First-principles data

lanthanum metaphosphate (C222_1), positive charge carriers (holes) | HSE06 + spin-orbit coupling | maximum power factor per unit relaxation time (PF/τ) at room temperature: 15 ×10¹⁰ W/(m K² s) | maximum power factor per unit relaxation time (PF/τ) at 600 K: 20 ×10¹⁰ W/(m K² s) | maximum power factor per unit relaxation time (PF/τ) at 900 K: 19 ×10¹⁰ W/(m K² s)